Computed values

amorphous Ga-Zn oxide (Ga:Zn = 1:5), Zn atom (bonded to 3 O; 3.60 Å from the defect) at an O vacancy (charge +2; the missing O was bonded to 1 Ga and 3 Zn; nearest metals Ga at 2.0 Å, Zn at 2.1 Å, Zn at 2.6 Å, Zn at 2.7 Å and Ga at 3.2 Å) by LAK on r2SCAN geometries (remark: such values missed their lab check; a learned potential made the glass) => nuclear quadrupole coupling constant C_Q of ⁶⁷Zn 49.2 MHz
amorphous Ga-Zn mixed oxide with a molar Ga-to-Zn ratio of 2:1, Zn atom (bonded to 4 O at 1.93 to 2.11 Å), pristine, quenched model 8 by LAK on r2SCAN geometries (remark: such values missed their lab check; a learned potential made the glass) => nuclear quadrupole coupling constant C_Q of ⁶⁷Zn 20.7 MHz
amorphous In-Zn oxide (In:Zn = 1:3), Zn atom (neighbours O at 1.96, 2.05 and 2.08 Å; H at 1.75 Å; nearest metal Zn at 2.86 Å; 1.75 Å from the defect) at an O vacancy holding two H (charge 0; as two H on metals; the missing O was bonded to 3 In and 1 Zn; nearest metals In at 1.7 Å, Zn at 2.3 Å, In at 2.4 Å, In at 2.7 Å and In at 3.6 Å) by LAK on r2SCAN geometries (remark: such values missed their lab check; a learned potential made the glass) => nuclear quadrupole coupling constant C_Q of ⁶⁷Zn -21.5 MHz, quadrupolar asymmetry 0.27
amorphous In-Zn mixed oxide with a molar In-to-Zn ratio of 1:5, Zn atom (bonded to 5 O; 3.47 Å from the defect) at interstitial H (charge -1; as H on metal; nearest metals Zn at 1.7 Å, In at 1.9 Å, Zn at 2.7 Å, Zn at 2.8 Å and Zn at 3.0 Å) by DFT (r2SCAN) (remark: such values missed their lab check; a learned potential made the glass; usually not the lowest form at this charge; includes a lasting rearrangement of the glass; the sign means little, as η is near 1) => nuclear quadrupole coupling constant C_Q of ⁶⁷Zn -11.8 MHz, quadrupolar asymmetry 0.90
a-In–Ga–Zn–O with cation ratio In:Ga:Zn = 1:3:6, Zn atom (bonded to 4 O at 1.87 to 2.14 Å), pristine, quenched model 7 by r2SCAN with semicore states (remark: such values missed their lab check; a learned potential made the glass) => nuclear quadrupole coupling constant C_Q of ⁶⁷Zn -31.3 MHz
a-In–Ga–Zn–O with cation ratio In:Ga:Zn = 1:1:4, Zn atom (bonded to 4 O at 1.89 to 2.35 Å), pristine, quenched model 6 by r2SCAN with semicore states (remark: such values missed their lab check; a learned potential made the glass) => nuclear quadrupole coupling constant C_Q of ⁶⁷Zn 35.9 MHz
amorphous Ga-Zn mixed oxide with a molar Ga-to-Zn ratio of 1:1, Zn atom (bonded to 5 O; 2.57 Å from the defect) at an O vacancy holding two H (charge +2; as one H on metal and a hydroxyl; the missing O was bonded to 2 Ga and 1 Zn; nearest metals Ga at 1.5 Å, Zn at 2.4 Å, Ga at 2.5 Å, Zn at 3.1 Å and Zn at 3.3 Å) by LAK on r2SCAN geometries (remark: such values missed their lab check; a learned potential made the glass) => nuclear quadrupole coupling constant C_Q of ⁶⁷Zn 18.5 MHz
amorphous Ga-Zn mixed oxide with a molar Ga-to-Zn ratio of 1:2, Zn atom (bonded to 5 O; 3.88 Å from the defect) at an O vacancy with one H 2.8 Å away (charge -1; as H on metal; the missing O was bonded to 3 Ga; the metals nearest to the vacant site are Ga at 1.5 Å, Ga at 1.6 Å, Ga at 2.5 Å, Zn at 3.3 Å and Zn at 3.7 Å) by HSE06 on r2SCAN geometries (remark: such values missed their lab check; a learned potential made the glass; metals trap two of the electrons, and in HSE06 such forms are almost never as stable as charge +1) => nuclear quadrupole coupling constant C_Q of ⁶⁷Zn 33.7 MHz
amorphous InGaZnO4 with a low mass density of 5.24 g cm⁻³, Zn atom (bonded to 4 O; 3.84 Å from the defect) at an O vacancy (charge +2; the missing O was bonded to 1 In, 1 Ga and 1 Zn; nearest metals Ga at 2.4 Å, In at 2.5 Å, Zn at 2.6 Å, Ga at 2.8 Å and Zn at 3.3 Å) by HSE06 on r2SCAN geometries (remark: such values missed their lab check; a learned potential made the glass) => nuclear quadrupole coupling constant C_Q of ⁶⁷Zn -26.6 MHz
amorphous In-Zn mixed oxide with a molar In-to-Zn ratio of 1:2, Zn atom (bonded to 4 O and 1 H; to 4 O without the defect; 1.93 Å from the defect) at interstitial H (charge -1; as H on metal; nearest metals Zn at 1.9 Å, In at 1.9 Å, Zn at 1.9 Å, Zn at 3.2 Å and Zn at 3.2 Å) by LAK on r2SCAN geometries (remark: such values missed their lab check; a learned potential made the glass; usually not the lowest form at this charge; includes a lasting rearrangement of the glass; the sign means little, as η is near 1) => nuclear quadrupole coupling constant C_Q of ⁶⁷Zn 31.3 MHz
amorphous In-Zn mixed oxide with a molar In-to-Zn ratio of 2:1, Zn atom (bonded to 4 O at 1.92 to 1.99 Å), pristine, quenched model 4 by LAK on r2SCAN geometries (remark: such values missed their lab check; a learned potential made the glass) => nuclear quadrupole coupling constant C_Q of ⁶⁷Zn -8.4 MHz
a-In–Ga–Zn–O with cation ratio In:Ga:Zn = 5:1:6, Zn atom (bonded to 4 O; 3.17 Å from the defect) at an O vacancy (charge +2; the missing O was bonded to 2 In and 2 Zn; nearest metals Zn at 2.1 Å, In at 2.2 Å, In at 2.3 Å, Zn at 2.4 Å and Zn at 3.2 Å) by DFT (r2SCAN) (remark: such values missed their lab check; a learned potential made the glass; the sign means little, as η is near 1) => nuclear quadrupole coupling constant C_Q of ⁶⁷Zn -27.2 MHz, quadrupolar asymmetry 0.96
amorphous In-Ga-Zn oxide (In:Ga:Zn = 2:1:3), Zn atom (bonded to 4 O; 2.08 Å from the defect) at an O vacancy (charge 0; the missing O was bonded to 1 Ga and 2 Zn; nearest metals Ga at 1.4 Å, Zn at 1.5 Å, Zn at 2.1 Å, Zn at 3.1 Å and In at 3.5 Å) by LAK on r2SCAN geometries (remark: such values missed their lab check; a learned potential made the glass) => nuclear quadrupole coupling constant C_Q of ⁶⁷Zn 15.1 MHz
a-In–Ga–Zn–O with cation ratio In:Ga:Zn = 2:3:1, Zn atom (bonded to 4 O; 3.89 Å from the defect) at an O vacancy (charge +2; the missing O was bonded to 1 In and 2 Ga; nearest metals Ga at 2.0 Å, In at 2.0 Å, Ga at 3.0 Å, Ga at 3.1 Å and Ga at 3.5 Å) by DFT (r2SCAN) (remark: such values missed their lab check; a learned potential made the glass) => nuclear quadrupole coupling constant C_Q of ⁶⁷Zn 24.5 MHz, quadrupolar asymmetry 0.37
a-In–Ga–Zn–O with cation ratio In:Ga:Zn = 1:4:1, Zn atom (bonded to 5 O at 1.95 to 2.10 Å), pristine, quenched model 7 by LAK on r2SCAN geometries (remark: such values missed their lab check; a learned potential made the glass) => nuclear quadrupole coupling constant C_Q of ⁶⁷Zn 15.1 MHz